Simulation summary

Compound	Symmetry	Case	Method	Remark	Result
cobalt (Co)	P6₃/mmc, No. 194	uniaxial strain ε_zz, z ⊥ (0001), ε_xx = ε_yy = ε_xy = 0	PBEsol	past the first instability in PBEsol	length of the most stretched Co–Co bond at 30% tensile strain 2.944 Å
cobalt monosilicide (CoSi)	P2₁3, No. 198	B20 structure, (001)[100] shear, other stresses relaxed	r²SCAN	-	Co–Co distance for the most elongated Co–Co neighbor pair under 0% shear strain 2.695 Å; Co–Co distance for the most elongated Co–Co neighbor pair under 1.4% shear strain 2.714 Å; Co–Co distance for the most elongated Co–Co neighbor pair under 3.5% shear strain 2.744 Å; Co–Co distance for the most elongated Co–Co neighbor pair under 7% shear strain 2.798 Å; Co–Co distance for the most elongated Co–Co neighbor pair under 10.5% shear strain 2.859 Å; Co–Co distance for the most elongated Co–Co neighbor pair under 14% shear strain 2.937 Å